Calculated properties

We ran r2SCAN+rVV10 on the reaction Br* + H* → HBr(g) (recombinative desorption) at two neighbouring atoms of a step's edge (Si-Br and Si-H) on otherwise H-covered 4H-SiC(000-1) with bilayer steps (2.62 nm² cell) (remark: the saddle may be that of another motion) and found that its ΔZPE‡ is -0.11 eV.